{"compound": "ScRhSnAl4", "space_group": "P4/mmm", "system": "biaxial ε_∥ = -1%, (100) plane", "method": "r²SCAN", "density of states within about 0.2 eV of the Fermi level [states/eV per atom]": 0.294, "energy relative to the unstrained cell [meV/atom]": 2.696, "mean in-plane stress, positive in tension [GPa]": -2.482}